Calculated properties

Within r2SCAN, LiCuP2N4 (I-4) (gap: HSE06, wavelength: 589, thickness: 500) is found to have a calculated Kane energy at the minimum direct band gap of 0.00 eV.
BaMg₆Al₆Ti₂O₂₀ (R-3, No. 148) (gap: HSE06, wavelength: 589, thickness: 500) was studied in r2SCAN+U, where its calculated Kane energy at the minimum direct band gap equals 0.01 eV.